{"compound": "α-cristobalite SiO2 (101) with a trimethylsiloxy grafting density of 2.4 nm⁻² and a surface OH density of 2.4 nm⁻²", "system": "C atom (in CH2O; bonded to 2 H and O, and to C of the surface) of reacted HCHO (turned into C2H5O (with CH3 from the slab, on Si)), coverage 0.61 per nm²", "method": "r2SCAN ΔSCF on r2SCAN+rVV10 geometries", "remark": "its lab check passed, but had no case like this; one of several forms of this termination; other products may be lower", "C 1s binding energy (referenced to the vacuum level of the adsorbate-free surface, calibrated to one measured line) [eV]": 291.46}